formula  symmetry  system  theory  remark  result
Ta2Mn3Ge  R-3m  neutral Mn vacancy, 24-atom cell  HSE12s  -  electronic DOS in a window of about ±0.4 eV centered on the Fermi energy 0.622 states/eV per atom; near-E_F spin polarization 10.07 %; total spin moment per cell 41.42 μ_B; maximum spin magnetic moment on a single atom 4.050 μ_B
calcium rhodium gallium silicide (CaRh₂GaSi)  No. 129  Tl-for-Ga substitution, substituted fraction x = 1/6  HSE06 hybrid DFT  -  electronic DOS in a window of about ±0.4 eV centered on the Fermi energy 0.283 states/eV per atom
Ti₄NbGa₃ intermetallic  No. 140  -  DFT (PBEsol)  -  electronic DOS in a window of about ±0.4 eV centered on the Fermi energy 1.014 states/eV per atom; near-E_F spin polarization -3.53 %; Hill-averaged shear modulus G_H 69.44 GPa; aggregate Young's modulus Y (VRH) 178.4 GPa; elastic tensor component C11 266.8 GPa; elastic tensor component C12 85.30 GPa
HfTi₃C₂N₂  No. 123  neutral C-on-N antisite (next to 6 Ti), 32 atoms per supercell  r2SCAN meta-GGA  -  electronic DOS in a window of about ±0.4 eV centered on the Fermi energy 0.276 states/eV per atom
Pt₆Cu₅ intermetallic  No. 1  -  r2SCAN+rVV10  -  electronic DOS in a window of about ±0.4 eV centered on the Fermi energy 0.705 states/eV per atom
A15 Nb₃Ir  -  Ni-for-Ir substitution, substituted fraction x = 1/8  DFT (PBEsol)  -  electronic DOS in a window of about ±0.4 eV centered on the Fermi energy 0.812 states/eV per atom
magnesium platinum telluride (MgPtTe)  No. 216  Se-for-Te substitution, substituted fraction x = 1/8  optB88-vdW  -  electronic DOS in a window of about ±0.4 eV centered on the Fermi energy 0.181 states/eV per atom
Cu₃SbTe₄  No. 31  -  DFT (PBEsol)  -  electronic DOS in a window of about ±0.4 eV centered on the Fermi energy 0.430 states/eV per atom
SrCuMnSe3  Cmcm  neutral Se vacancy (3-fold site), 36-atom cell  r2SCAN meta-GGA  -  electronic DOS in a window of about ±0.4 eV centered on the Fermi energy 0.381 states/eV per atom; near-E_F spin polarization 73.98 %; total spin moment per cell 26.03 μ_B; maximum spin magnetic moment on a single atom 4.377 μ_B
Cu₈Sn intermetallic  No. 139  neutral vacancy on the Cu sublattice (next to 10 Cu and 2 Sn), 27 atoms per supercell  HSE06 hybrid DFT  -  electronic DOS in a window of about ±0.4 eV centered on the Fermi energy 0.226 states/eV per atom
Pd₁₃Ni₂ intermetallic  No. 2  neutral vacancy on the Pd sublattice (site 4 of 7), 30 atoms per supercell  vdW-DF  -  electronic DOS in a window of about ±0.4 eV centered on the Fermi energy 1.569 states/eV per atom; near-E_F spin polarization -32.57 %; total spin moment per cell 11.5 μ_B; maximum spin magnetic moment on a single atom 0.992 μ_B
Cs2Cd2AsBi  P4mm  neutral Cs interstitial, 24-atom cell  r2SCAN+SOC  -  electronic DOS in a window of about ±0.4 eV centered on the Fermi energy 0.178 states/eV per atom
iron nickel sulfide (FeNi₂S₄)  No. 141  neutral vacancy on the S sublattice, 28 atoms per supercell  DFT (PBEsol)  -  electronic DOS in a window of about ±0.4 eV centered on the Fermi energy 0.598 states/eV per atom; near-E_F spin polarization -14.44 %; total spin moment per cell 3.081 μ_B; maximum spin magnetic moment on a single atom 2.258 μ_B
D019 MoCo₃  -  Al-for-Mo substitution, substituted fraction x = 1/6  AM05  -  electronic DOS in a window of about ±0.4 eV centered on the Fermi energy 1.081 states/eV per atom; total spin moment per cell 0.010 μ_B; maximum spin magnetic moment on a single atom 0.001 μ_B
LaYPdCu intermetallic  No. 216  Ag-for-Cu substitution, substituted fraction x = 1/8  HSE06 hybrid DFT  -  electronic DOS in a window of about ±0.4 eV centered on the Fermi energy 0.588 states/eV per atom
IrPdZnSn intermetallic  No. 119  neutral Zn-on-Ir antisite, 32 atoms per supercell  rev-vdW-DF2  -  electronic DOS in a window of about ±0.4 eV centered on the Fermi energy 0.431 states/eV per atom
zirconium titanium tin silicide (Zr₃Ti₃Sn₂Si)  No. 189  Sb-for-Sn substitution, with 16.7% antimony  DFT (PBEsol)  -  electronic DOS in a window of about ±0.4 eV centered on the Fermi energy 0.609 states/eV per atom
RuCo₄Cu₉ intermetallic  No. 187  -  HSE06 hybrid DFT  -  electronic DOS in a window of about ±0.4 eV centered on the Fermi energy 0.377 states/eV per atom; near-E_F spin polarization -29.95 %; maximum spin magnetic moment on a single atom 2.145 μ_B
hafnium gallium carbide (Hf₅Ga₂C₃)  No. 12  -  optPBE-vdW  -  electronic DOS in a window of about ±0.4 eV centered on the Fermi energy 0.278 states/eV per atom
Nb₄W₂SiGe₃  No. 38  -  HSE06 hybrid DFT  -  electronic DOS in a window of about ±0.4 eV centered on the Fermi energy 0.461 states/eV per atom; enthalpy of mixing ΔH_mix from the P4/mbm end members Nb₂WSi₂ and Nb₂WGe₂ -0.003 meV/atom
IrRh₂Ni₅ intermetallic  No. 139  Fe-for-Ir substitution, substituted fraction x = 1/4  r2SCAN meta-GGA  -  electronic DOS in a window of about ±0.4 eV centered on the Fermi energy 1.135 states/eV per atom; near-E_F spin polarization -43.38 %; total spin moment per cell 27.31 μ_B; maximum spin magnetic moment on a single atom 3.136 μ_B
Ir₂RhGa₄ intermetallic  No. 139  Ru-for-Rh substitution, substituted fraction x = 1/4  DFT (PBEsol)  -  electronic DOS in a window of about ±0.4 eV centered on the Fermi energy 0.418 states/eV per atom
indium selenide (In₂Se)  No. 12  Cd-for-In substitution (next to 4 In and 2 Se), substituted fraction x = 1/16  HSE03  -  electronic DOS in a window of about ±0.4 eV centered on the Fermi energy 0.197 states/eV per atom
Mo₃VS₃Te₅  No. 1  -  r2SCAN+SOC  -  electronic DOS in a window of about ±0.4 eV centered on the Fermi energy 0.311 states/eV per atom
Sc3Si5  P31m  neutral Si interstitial, 24-atom cell  TM  doubtful: the average over energy may be far from the value at the Fermi level itself, and can even change the other way  electronic DOS in a window of about ±0.4 eV centered on the Fermi energy 0.403 states/eV per atom
tantalum copper nitride (Ta₈CuN₉)  No. 160  two dopants in close proximity  HSE06 hybrid DFT  -  electronic DOS in a window of about ±0.4 eV centered on the Fermi energy 0.196 states/eV per atom
In₃N₂As  No. 8  -  DFT (PBEsol)  -  electronic DOS in a window of about ±0.4 eV centered on the Fermi energy 0.085 states/eV per atom
Mn₂Al intermetallic  No. 69  -  r2SCAN meta-GGA  -  electronic DOS in a window of about ±0.4 eV centered on the Fermi energy 0.791 states/eV per atom
calcium platinum gold nitride (Ca₂PtAuN)  No. 123  -  optB86b-vdW  -  electronic DOS in a window of about ±0.4 eV centered on the Fermi energy 0.442 states/eV per atom
molybdenum carbide (Mo₂C)  No. 162  Au-for-Mo substitution, with 5.56% gold  r2SCAN+SOC  -  electronic DOS in a window of about ±0.4 eV centered on the Fermi energy 0.572 states/eV per atom
tungsten molybdenum silicide (W₃MoSi₈)  No. 65  As-for-Si substitution (next to 1 Mo, 5 Si and 4 W), substituted fraction x = 1/16  optB88-vdW  -  electronic DOS in a window of about ±0.4 eV centered on the Fermi energy 0.171 states/eV per atom
BaSrPtZn intermetallic  No. 160  Ca-for-Sr substitution, substituted fraction x = 1/7  AM05  -  electronic DOS in a window of about ±0.4 eV centered on the Fermi energy 0.594 states/eV per atom